A15 PtNb3 (space group No. 223), Nb(Pt)^×, niobium-rich, 32 atoms/cell
functional: GGA-PBE
remark: doubtful: it includes the strain energy of another functional's geometry
defect formation enthalpy ΔHf: 0.08 eV

rock-salt silver monochloride (110), slab thickness = 11.9 Å
functional: GGA-PBE
electron affinity (EA): 4.66 eV
observed: AgCl (Fm-3m): electron affinity 3 eV

rhombohedral ordered In0.2Ga0.8As (11-20) (space group No. 160), slab thickness = 8.1 Å
functional: HSEsol
calculated direct band gap: 1.827 eV
observed: In0.2Ga0.8As (alloy, F-43m): band gap 1.13 eV (film, 300 K, direct, epitaxial single crystal on (100) GaAs, n = 1e17 to 1e18 cm-3, electroreflectance)

beta-trisilicon tetranitride (0001), slab thickness = 4.4 Å
functional: r²SCAN
E_surf: 3.20 J/m^2
observed: Si3N4 (phase not stated): mean surface energy 1.8 J/m² (powder, clean, not oxidised)

monoclinic ordered Si0.5Ge0.4375Sn0.0625 (space group No. 8), Sn(Si)^× (site 5 of 8), 48 atoms/cell
functional: MS2
calculated largest energy gap near the Fermi level: 0.521 eV
calculated energy separation between the highest filled and lowest empty states: 0.521 eV

monoclinic ordered Sn0.5Ge0.5S0.5Se0.5 (space group No. 6), nanosheet, 1L nanosheet
functional: LDA
orientationally averaged effective hole mass (harmonic average): 0.340 m₀

tetragonal SnHfSr2O6 (100) (space group No. 87), slab thickness = 11.5 Å
functional: GGA-PBE
mean nearest-neighbour distance: 2.137 angstrom
film thickness t from the outermost nuclear positions: 10.81 angstrom
shortest interatomic distance d_min: 1.950 angstrom

monoclinic ordered Ge0.5Si0.5O2 (010) (space group No. 14), slab thickness = 8.6 Å
functional: PBE+D3(BJ)
calculated band gap: 2.91 eV

monoclinic HfGeSi4N8 (space group No. 6)
functional: HSE
calculated band gap: 4.18 eV

tetragonal Sn2Au (space group No. 139)
functional: rev-vdW-DF2
E_form: 0.00 eV atom⁻¹
observed: Sn2Au (Pbca): formation enthalpy -10.14 kcal/mol (298.15 K)

orthorhombic ordered Ge0.25Sn0.25Si0.5O2 (space group No. 71)
functional: GGA-PBE
E_form: -2.02 eV atom⁻¹

Cd3HgSe4 (space group P3m1), Ga substituting for Cd (site 1 of 3), 1 in 12
functional: GGA-PBEsol
lattice parameter along the a axis: 4.320 angstrom
c-axis length: 14.05 angstrom
mean dopant-site bond length (CN = 4): 2.496 angstrom
change in average atomic volume: -0.223 %

rhombohedral Ta4ZrC5 (space group No. 166), Vac(C)^× (site 3 of 3), 40-atom simulation cell, with respect to the elemental phases
functional: GGA-PBEsol
defect formation enthalpy ΔHf: 0.53 eV

tetragonal ZnPdTi2 (110) (space group No. 99), slab thickness = 4.5 Å
functional: GGA-PBE
E_surf: 1.54 J/m^2

TiTaAl4 (space group P2/m), (100) surface, 6.0 Å film
functional: GGA-PBE
remark: doubtful: it includes the strain energy of another functional's geometry
E_surf: 1.70 J/m^2

trigonal ordered In0.5Ga0.5P (space group No. 156), P(Ga)^× (site 1 of 3), 36 atoms/cell
functional: GGA-PBE
remark: doubtful
net magnetic moment of the simulation cell (spin only): 0.209 μ_B
largest single-site spin moment (m_max): 0.026 μ_B

orthorhombic VSi2 (vanadium disilicide) (space group No. 70), (001) surface, slab thickness = 12.5 Å
functional: GGA-PBEsol
workfunction: 4.26 eV
observed: VSi2 (P6222): work function 3.2 eV (298 K)

TiNiGe (space group Pnma)
functional: revTPSS
remark: doubtful: it includes the strain energy of another functional's geometry
E_form: -0.77 eV atom⁻¹

rhombohedral TaGe2Sb (11-20) (space group No. 160), slab thickness = 3.7 Å
functional: PW91
electron affinity (EA): 4.38 eV

BiBr3 (bismuth(III) bromide), nanosheet
functional: GGA-PBEsol
electron affinity (EA): 4.21 eV

hexagonal ordered Ta0.5Nb0.5S2 (space group No. 194), Vac(Ta)^×, 36-atom simulation cell, with respect to the elemental phases
functional: PBE+D3(BJ)
defect formation enthalpy ΔHf: 5.60 eV

CoAg (space group P-6m2), (11-20) surface, 9.3 Å film
functional: optB86b-vdW
density of states N(E) averaged over approximately EF ± 0.2 eV: 1.217 states/eV per atom
spin polarisation near the Fermi level: -64.39 %
largest single-site spin moment (m_max): 1.735 μ_B

wurtzite GaAs (space group P63mc)
functional: r²SCAN
E_form: -0.45 eV atom⁻¹
observed: GaAs (F-43m): formation enthalpy -71 kJ/mol (298 K)

NbV (space group Cmmm), (010) surface, 9.3 Å film
functional: GGA-PBE
E_surf: 2.08 J/m^2

hexagonal Mo3TiS8 (space group No. 187)
functional: rev-vdW-DF2
density of states N(E) averaged over approximately EF ± 0.4 eV: 0.152 states/eV per atom

hexagonal close-packed nickel (0001), slab thickness = 8.2 Å
functional: EAM (force field)
E_surf: 1.43 J/m^2
observed: Ni (Fm-3m): mean surface energy 2.28 J/m² (crystal-vapor)

rhombohedral ordered Mg0.2Hg0.8S (11-20) (space group No. 160), slab thickness = 4.2 Å
functional: GGA-PBE
mean nearest-neighbour distance: 2.464 angstrom
film thickness t from the outermost nuclear positions: 2.502 angstrom
shortest interatomic distance d_min: 2.383 angstrom

wurtzite magnesium selenide (10-10), slab thickness = 14.6 Å
functional: r²SCAN+D3(BJ)
electron affinity (EA): 3.29 eV

rhombohedral GaInC3N6 (space group No. 161)
functional: r²SCAN
calculated band gap: 2.48 eV

hexagonal ordered Si0.5Ge0.25Sn0.25 (space group No. 187), Pb(Sn), substitution level 1/8
functional: GGA-PBEsol
density of states N(E) averaged over approximately EF ± 0.4 eV: 0.133 states/eV per atom

orthorhombic Ir2RuWO8 (space group No. 65)
functional: r²SCAN
density of states N(E) averaged over approximately EF ± 0.4 eV: 0.328 states/eV per atom

rhombohedral PdRuSi4 (space group No. 166)
functional: GGA-PBE
density of states N(E) averaged over approximately EF ± 0.2 eV: 0.357 states/eV per atom